Calculated properties

When UNi2B2C [I4/mmm] is calculated with r2SCAN meta-GGA, the shear elastic modulus is 88.6 GPa, the E is 231 GPa, the Poisson's coefficient ν is 0.31, the ρ is 10 g/cm^3, the bulk modulus is 197 GPa and the Ranganathan–Ostoja-Starzewski anisotropy index is 0.27. When Ru$_{4}$TaSc$_{3}$ [No. 139] is calculated with r2SCAN meta-GGA, the shear elastic modulus is 87.5 GPa, the E is 226 GPa, the Poisson's coefficient ν is 0.29, the ρ is 9.31 g/cm^3, the bulk modulus is 183 GPa and the Ranganathan–Ostoja-Starzewski anisotropy index is 0.36.